Computed values

Task: estimate the ensemble Monte Carlo (on r²SCAN's valleys corrected by HSE06) result for ScInTe$_3$ (space group Cmc2$_1$) (remark: with couplings borrowed from higher states, still rising where the simulation ends).
Answer: electron peak velocity v$_{peak}$ 0.769 10⁷ cm/s

Task: estimate the ensemble Monte Carlo (on r²SCAN's valleys corrected by HSE06, with an input set by hand) result for Ag$_2$MgSiS$_4$ (space group I-42m) (bands: hse06, direction: fastest, kelvin: 300, field: 100, length: 50, mass: 0.28) (remark: with an input chosen by hand).
Answer: electron peak velocity v$_{peak}$ 1.58 10⁷ cm/s, field E at which electron v$_d$ reaches 90% of v$_{max}$ 87 kV/cm, electric field at peak electron drift velocity 120 kV/cm, percentage fall in electron velocity from its maximum on doubling the field 29 %, drift velocity of electrons in an electric field of 100 kV/cm 1.53 10⁷ cm/s and average energy per electron in an electric field of 100 kV/cm 0.193 eV

Q: What does ensemble Monte Carlo (on r²SCAN's valleys corrected by HSE06, with an input set by hand) give for defect chalcopyrite mercury gallium telluride (bands: hse06, direction: fastest, kelvin: 300, field: 20, length: 50, height: 0.17) (remark: with an input chosen by hand)?
A: The electron peak velocity v$_{peak}$ is 0.69 10⁷ cm/s, the field E at which electron v$_d$ reaches 90% of v$_{max}$ is 13 kV/cm, the percentage fall in electron velocity from its maximum on doubling the field is 15 %, the drift velocity of electrons in an electric field of 20 kV/cm is 0.688 10⁷ cm/s, the average energy per electron in an electric field of 20 kV/cm is 0.113 eV and the mean electron velocity over the first 50 nm of travel (E = 20 kV/cm) is 0.80 10⁷ cm/s.

Q: What does ensemble Monte Carlo (on r²SCAN's valleys corrected by HSE06) give for NaGaS2 (space group I-42d)?
A: The electron peak velocity v$_{peak}$ is 1.45 10⁷ cm/s, the field E at which electron v$_d$ reaches 90% of v$_{max}$ is 120 kV/cm, the longitudinal electron mobility (∥ E, Monte Carlo) is 170 cm² V⁻¹ s⁻¹, the average energy per electron in an electric field of 100 kV/cm is 0.089 eV, the mean electron velocity over the first 50 nm of travel (E = 100 kV/cm) is 1.08 10⁷ cm/s and the drift velocity of electrons in an electric field of 100 kV/cm is 1.15 10⁷ cm/s.